Simulation summary

| crystal | space group | functional | remark | highest zone-center phonon frequency [cm⁻¹] |
|---|---|---|---|---|
| Fe2Co3Al | No. 123 | EAM (force field) | without LO-TO splitting | 321 |
| PdNi2 | P-3m1 | EAM (force field) | without LO-TO splitting | 259 |
| HfWO4 | P21 | PBEsol | without LO-TO splitting | 758 |
| WMoSi4 | C2/m | PBE | without LO-TO splitting | 427 |
| Ga3AlN2P2 | No. 8 | PET-MAD-S 1.6+D3(BJ) (machine-learned potential) | without LO-TO splitting | 673 |
| ordered Ga0.8Al0.2P | No. 160 | MACE-MPA-0 (machine-learned potential) | without LO-TO splitting | 427 |
| YPtZn | No. 107 | PBEsol | without LO-TO splitting | 218 |
| Fe3PtPd2 | P4/mmm | EAM (force field) | without LO-TO splitting | 242 |